Compound & System & Functional & Remark & Bader charge of the attacked Si [e] & Bader charge of the leaving C [e] & Bader charge of the molecule's N [e] & Bader charge of the transferred H [e] \\
\hline
a-SiCN:H (21 at.% H, Si$_{46}$N$_{32}$C$_{26}$H$_{28}$) & reaction Si-C + NH3 → Si-NH2 + H-C of one molecule with one Si-C bond, at one 1.96 Å bond picked for a low transition state, with the attacked Si bonded to 1 H and 3 C, and the leaving C to 4 Si at angles of 87°, 99° and 117° to the bond, with the molecule beside it, before it reacts & r2SCAN+rVV10 & the glass is a bond-switching model & 2.73 & -2.72 & -1.18 & 0.39 \\